Simulation summary

When gaseous WO2Cl (name: chlorodioxotungsten) is calculated with B2GP-PLYP-D3(BJ)//ωB97X-D3(BJ) (remark: not checked against measurements), the vertical ionization energy is 9.80 eV, the adiabatic ionization energy is 9.27 eV, the vertical electron affinity is 2.31 eV, the adiabatic electron affinity is 2.52 eV and the anion vertical detachment energy is 2.60 eV. We ran HSE06 on C incorporated on the O sublattice (C_O) in alpha-quartz SiO2 (charge +1, spin 1/2, about C1 symmetry, nucleus: O with 2 Si at 1.61 Å, 2.84 Å from the atom with the most spin) (remark: this charge is never the stable one) and found that its net p spin on the atom (in its PAW sphere) is 0.016 electrons. When a neutral In atom on Ga's site in clean GaAs(110) surface (1.35 nm² surface cell) is calculated with r2SCAN+rVV10 (remark: this method missed its lab check), the segregation energy from the sixth atomic layer to the top atomic layer (negative if favourable) is -0.22 eV, the segregation energy from the sixth atomic layer to the second atomic layer (negative if favourable) is -0.11 eV, the segregation energy from the sixth atomic layer to the third atomic layer (negative if favourable) is -0.02 eV and the segregation energy from the sixth atomic layer to the fourth atomic layer (negative if favourable) is 0.00 eV. We ran HSE06 (relaxed in HSE06) on an interstitial O2 molecule in amorphous In-Ga-Zn oxide (In:Ga:Zn = 5:1:6) (Fermi level at the conduction band minimum, against O2 gas) (remark: a learned potential made the glass; not checked against measurements, and a related check on crystals missed; without dispersion) and found that its standard deviation over sites beside voids of the formation energy (charge 0) is 0.25 eV and its standard deviation over sites beside voids of the formation energy (charge -1) is 0.23 eV. When SiI2OCH3 adspecies on the Si termination of TaSi2(10-12) is calculated with rev-vdW-DF2, the O-Si bond length within the adsorbate is 1.79 Å and the longest Si-I bond length within the adsorbate is 2.63 Å. We ran HSE06-D3(BJ)//r2SCAN+rVV10 on the etch step F2(g) → F (on 1 In and 1 O) + F (on 2 In) (F2 breaking its F-F bond) on bare bixbyite In2O3(111) slab (1.78 nm² surface cell) (remark: not checked against measurements) and found that its adsorption energy before reaction (negative if bound) is 0.12 eV and its reaction energy (from the separated reactants to the product) is -2.71 eV. When the reaction Si-C + H2 → Si-H + H-C of one molecule with one Si-C bond in hydrogenated amorphous SiC with 42 atomic percent hydrogen (simulated as Si40C44H60) (at one 1.94 Å bond picked for a low transition state, with the attacked Si bonded to 3 C and 1 Si, and the leaving C to 1 H and 3 Si at angles of 105°, 111° and 112° to the bond, in the product) is calculated with r2SCAN+rVV10 (remark: the glass is a bond-switching model), the Bader charge of the attacked Si is 2.10 e, the Bader charge of the leaving C is -1.41 e, the Bader charge of the molecule's attacking H is -0.66 e and the Bader charge of the transferred H is 0.05 e. When one Cd adatom on free-standing graphene containing a V3 triple vacancy is calculated with HSE06+rVV10 on r2SCAN+rVV10 geometries (remark: the same calculation in r2SCAN+rVV10 missed its lab check), the binding energy (at its deepest site, against the free atom, positive if bound) is 1.27 eV, the energy relative to the free atom (at the transition state for passing through) is -0.91 eV, the energy relative to an adatom on the pristine sheet (at its deepest site) is -1.10 eV and the energy relative to an adatom on the pristine sheet (at the transition state for passing through) is -0.73 eV. We ran B2GP-PLYP-D3(BJ)//ωB97X-D3(BJ) on the gas-phase dissociative electron attachment e⁻ + BMe2(NMe2) → BMe2 + NMe2⁻ (remark: not checked against measurements) and found that its thermochemical threshold energy at 0 K is 4.76 eV. When the band of the rock of CH3 bonded to Si (the 3rd highest in wavenumber of 3 such; 2 modes per cell) at the reacting site after the step N-H* + SiMe3(NMe2) → N-SiMe3* + HNMe2 on NH2/H-terminated Si(100)-(2×1) (one of each per dimer, all NH2 on the same side of the dimer row) (cell area 1.2 nm²) is calculated with r2SCAN+rVV10 (remark: not checked against measurements; this method's intensities are noisy on Si and Ge, and weak ones by twofold or more; the product may have lower forms), the infrared intensity (per cell, field normal to the surface) is 0.2 km/mol. When the reaction SiHCl3(g) → SiCl3* + H* (dissociative adsorption; SiCl3 goes to the C atom and H to the Si atom) at an atom of a step's edge and the lower terrace's nearest (bare Si and bare C) on 4H-SiC(000-1) with single-bilayer steps and hydrogen passivation everywhere but the reaction site (2.62 nm² surface cell) is calculated with HSE06-D3(BJ)//r2SCAN+rVV10 (remark: not checked against measurements), the adsorption energy before reaction (negative if bound) is -0.80 eV, the reaction energy (from the separated reactants to the product) is -2.54 eV and the reaction energy (from the separated reactants to the product, at the best site found) is -3.99 eV. When the intermediate in the aqueous cleavage of the Si-O bond of Si(CH3)2-O in the ring Si(CH3)2O(SiH2O)2 (a cluster model of a low-k organosilicate) by HF (3 further explicit waters, etchant at 1 mol/L, associative path; at this point: adduct) is calculated with B3LYP-D4/C-PCM, the Si-O distance (bond to the leaving group) is 1.928 Å, the Si-F distance (new bond) is 1.761 Å and the angle between the new bond and the bond to the leaving group is 174 degrees. We ran DD-PBE0 on r2SCAN+rVV10 geometries on rutile TiO2 ((001) film strained 25% of the way to the lattice of MoO2, space group I212121) (remark: not checked against measurements; its symmetry isn't settled) and found that its calculated band gap is 3.09 eV. When Zr on W's site in free-standing monolayer 2H-WTe2 is calculated with r2SCAN+rVV10 + spin-orbit coupling (remark: such values missed their lab check), the transition level above valence band (0/-1) is 0.35 eV, the transition level below conduction band (0/-1) is 0.51 eV, the transition level relative to the vacuum level (0/-1) is -4.24 eV, the transition level above valence band (-1/-2) is 0.93 eV, the transition level below conduction band (-1/-2) is -0.08 eV and the transition level relative to the vacuum level (-1/-2) is -3.66 eV. When one Mn atom on free-standing pristine graphene, at 4% biaxial tension (adsorbed state, 72-atom supercell of the sheet) is calculated with r2SCAN+rVV10, the work function (on the atom's side) is 3.94 eV. We ran RPBE on MeSH adsorbed on bare RuO2(110) (adsorbed without dissociation, 0.85/nm²) (remark: the slab's magnetism is unchecked; at best metastable, as a reacted form is lower in r2SCAN+rVV10) and found that its shortest bond from adsorbate S to surface Ru is 2.48 Å. We ran ωB97M-V/SMD//B3LYP-D4 on aqueous-phase scission of the germanium–oxygen bond in Ge(OH)3-OGe(OH)3 (a molecular model for GeO2) by the HF2⁻ ion (microsolvated by 3 extra waters, 1 mol/L etchant, associative route) (remark: this method missed its lab check) and found that its electronic energy of the product complex relative to the separated reactants is -75.9 kJ/mol. When the reaction Si2Cl6 → SiCl3* + SiCl3* (dissociative adsorption; SiCl3 = trichlorosilyl) on bare β-Si3N4(0001) (1.50 nm² supercell) is calculated with rev-vdW-DF2//r2SCAN+rVV10 (remark: not checked against measurements; other bonds change too), the reaction energy (from the separated reactants to the product) is -4.94 eV. When lanthanum and cerium co-doped monoclinic HfO2 (P21/c) on 12.5% and 6.25% of cation sites respectively, with 3.12% of O sites vacant for charge compensation (fully relaxed, single Hf26La4Ce2O62 SQS) is calculated with HSE06 (remark: not checked against measurements), the mean optical permittivity is 4.29. We ran RPBE//rev-vdW-DF2 on the reaction AlH(acac)* → Al(acac)* + H* on Al/Rh-terminated RhAl(110) (acac: acetylacetonate) (remark: this method puts whole depositions too far uphill) and found that its reaction energy (each species adsorbed separately) is -0.01 eV. We ran LDA on monoclinic (P21/c) HfO2 with Be on 3.12% of the cation sites and compensating vacancies on 1.56% of the O sites (clamped to the polar phase's (001) plane at 0% biaxial strain, in its own lowest orientation, one quasi-random Hf31BeO63 cell) (remark: not checked against measurements) and found that its mean static permittivity (at fixed strain) is 17.2, its static permittivity normal to the film (at fixed strain, with its long axis along the film's normal and its twofold axis in the film's plane) is 14.4, its mean optical permittivity is 4.92, its lowest principal static permittivity (at fixed strain) is 14.2, its middle principal static permittivity (at fixed strain) is 18.5 and its highest principal static permittivity (at fixed strain) is 19.0. When the gas-phase dissociative ionization e⁻ + Si(O)MeCl → SiMeCl⁺ + O + 2 e⁻ is calculated with ωB97M-V//ωB97X-D3(BJ) (remark: not checked against measurements), the thermochemical threshold energy at 0 K is 14.62 eV. We ran ωB97M-V without VV10//ωB97X-D3(BJ) on gaseous GaCl2(AsH3) (name: (arsine)dichlorogallium) and found that its dipole moment is 4.87 D. We ran HSE06 on As on S's site in zinc-blende CdS (F-43m) (with the pure elements as reservoirs) (remark: an unsure finite-size correction; not checked against measurements) and found that its formation energy with Fermi level at valence band top (charge +5) is 1.18 eV. When an O atom (bonded to 2 In and 1 Ga at 1.82 to 2.13 Å) in amorphous InGaZnO4 of low density (5.24 g/cm³) (defect-free, quenched sample 7) is calculated with r2SCAN (remark: such values missed their lab check; a learned potential made the glass), the quadrupole coupling C_Q of ¹⁷O is 4.45 MHz and the field-gradient asymmetry η is 0.71. When F incorporated on the O sublattice (F_O) in α-Al2O3 (in the q = +1 charge state) is calculated with PBEsol, the on-site force constant of F (softest direction) is 6.2 eV/Å², the on-site force constant of F (intermediate direction) is 8.7 eV/Å² and the on-site force constant of F (stiffest direction) is 11.5 eV/Å². We ran r2SCAN+rVV10 on wurtzite GaN with Li on 4.17% of the cation sites and Nb on 4.17% of the cation sites (stress-free, one quasi-random Ga44Li2Nb2N48 cell, single domain) and found that its clamped-ion piezoelectric constant e33 is -0.89 C/m², its internal-strain part of the piezoelectric constant e33 is 1.76 C/m² and its clamped-ion elastic constant C33 is 444 GPa. When a Ga atom (neighbours O at 1.83, 1.85 and 1.92 Å; nearest metal Zn at 2.64 Å; 2.44 Å from the defect) with the most spin in its sphere at an O vacancy holding one H (charge 0; as H on metal; the missing O was bonded to 2 Ga and 2 Zn; nearest metals Zn at 1.9 Å, Zn at 2.0 Å, Ga at 2.4 Å, Ga at 2.4 Å and Zn at 3.1 Å) in amorphous Ga-Zn oxide (Ga:Zn = 1:1) is calculated with HSE06 on r2SCAN geometries (remark: not checked against measurements; a learned potential made the glass; this method's Ga and In couplings were 30 to 70% too small in two measured radicals; the isotropic part lacks core polarization; this form is never the stable one in HSE06), the isotropic ⁶⁹Ga hyperfine coupling is 1985 MHz, the principal ⁶⁹Ga hyperfine value (smallest in size) is 1916 MHz, the principal ⁶⁹Ga hyperfine value (middle in size) is 1919 MHz and the principal ⁶⁹Ga hyperfine value (largest in size) is 2120 MHz. When BN* dissociation to B* and N* on the Al/Ni-terminated NiAl(110) surface is calculated with r2SCAN+rVV10//rev-vdW-DF2 (remark: the same calculation in rev-vdW-DF2 missed its lab check), the activation barrier from the adsorbed reactant is 1.82 eV. We ran LDA on a bilayer of WSSe (Se-W-S from the bottom) on MoSSe (Se-Mo-S from the bottom) in AbA AbA stacking (sites lettered from the bottom, anions in capitals, strained to a common lattice) (remark: not checked against measurements) and found that its energy relative to AbA BcB stacking is 64.14 meV per unit cell, its interlayer spacing between the facing atomic planes is 3.717 Å and its electrostatic potential step (vacuum above minus below) is -1336.2 mV. We ran PBEsol on HSE06 geometries on O on N's site next to a vacancy of N in Si2N2O (Cmc21) (charge -1, spin 1/2, about C1 symmetry, nucleus: Si with 1 O at 1.70 Å, 1 N at 1.88 Å and 2 Si at 2.25 to 2.36 Å, with the most spin) and found that its net spin on the atom (in its Voronoi cell) is 0.314 electrons. We ran r2SCAN + spin-orbit coupling + Boltzmann transport with a constant mean free path on Ca3Ag8 (Im-3m) (r2SCAN structure) (remark: not checked against measurements) and found that its transverse orbital magnetoresistance Δρ/ρ (averaged over three axes, with field times mean free path at 100 T nm) is 6.7 %, its transverse orbital magnetoresistance Δρ/ρ (averaged over three axes, with field times mean free path at 1000 T nm) is 160 %, its longitudinal orbital magnetoresistance Δρ/ρ (averaged over three axes, with field times mean free path at 100 T nm) is 3.9 % and its longitudinal orbital magnetoresistance Δρ/ρ (averaged over three axes, with field times mean free path at 1000 T nm) is 45 %.